Computed values

compound; symmetry; theory; result; observed
orthorhombic InBiBa₂S₅; Cmc2₁; DFT-r2SCAN; "refractive indices for light polarised (along a) 2.642; refractive indices for light polarised (along b) 2.448; refractive indices for light polarised (along c) 2.405"; -
tetragonal WAg₂Se₄; I4̄2m; DFT-r2SCAN; "refractive indices for light polarised (across c) 2.684; refractive indices for light polarised (along c) 2.524"; -
Sr2ScAlO5; Ima2; DFT-r2SCAN; "refractive indices for light polarised (along a) 1.823; refractive indices for light polarised (along b) 1.905; refractive indices for light polarised (along c) 1.886"; -
Ca2GeP2; Cmc21; DFT-r2SCAN; "refractive indices for light polarised (along a) 3.503; refractive indices for light polarised (along b) 3.269; refractive indices for light polarised (along c) 3.237"; -
tetragonal InAgGeSe₄; I4̄; r2SCAN and r2SCAN+rVV10; "refractive indices for light polarised (across c) 2.808; refractive indices for light polarised (along c) 2.804"; -
tetragonal Bi₂Sr₃BaO; I4mm; DFT-r2SCAN; "refractive indices for light polarised (across c) 2.914; refractive indices for light polarised (along c) 2.783"; -
orthorhombic thallium pentaphosphide; Pmc2₁; DFT-r2SCAN; "refractive indices for light polarised (along a) 3.272; refractive indices for light polarised (along b) 2.986; refractive indices for light polarised (along c) 3.288"; -
Bi4Ti3O12; Aea2; DFT-r2SCAN; "refractive indices for light polarised (along a) 2.561; refractive indices for light polarised (along b) 2.459; refractive indices for light polarised (along c) 2.468"; Bi4Ti3O12 (phase not stated): refractive index = 2.6725 (at 589 nm), refractive index = 2.59 (single crystal)
tetragonal InAgSiSe₄; I4̄; DFT-r2SCAN; "refractive indices for light polarised (across c) 2.670; refractive indices for light polarised (along c) 2.651"; -
rhombohedral InYSe₂; R3m; DFT-r2SCAN; "refractive indices for light polarised (across c) 2.877; refractive indices for light polarised (along c) 3.150"; -
Al2Se3; Cc; DFT-r2SCAN; "refractive indices for light polarised (at θ = 71° from z and φ = 0° from x) 2.284; refractive indices for light polarised (along b) 2.309; refractive indices for light polarised (at θ = 19° from z and φ = 180° from x) 2.340"; -
MgInAlS4; I-4; DFT-r2SCAN; "refractive indices for light polarised (across c) 2.105; refractive indices for light polarised (along c) 2.131"; -
orthorhombic lithium dihydrogen arsenate; Pna2₁; DFT-r2SCAN; "refractive indices for light polarised (along a) 1.535; refractive indices for light polarised (along b) 1.552; refractive indices for light polarised (along c) 1.564"; -
orthorhombic AlBiO₃; Pmc2₁; DFT-r2SCAN; "refractive indices for light polarised (along a) 2.372; refractive indices for light polarised (along b) 2.202; refractive indices for light polarised (along c) 2.176"; -
orthorhombic MoZnTeO₆; P2₁2₁2; r2SCAN and r2SCAN+rVV10; "refractive indices for light polarised (along a) 2.206; refractive indices for light polarised (along b) 2.256; refractive indices for light polarised (along c) 1.972"; -
orthorhombic Ba₅As₂O₂; Ima2; DFT-r2SCAN; "refractive indices for light polarised (along a) 2.531; refractive indices for light polarised (along b) 2.599; refractive indices for light polarised (along c) 2.552"; -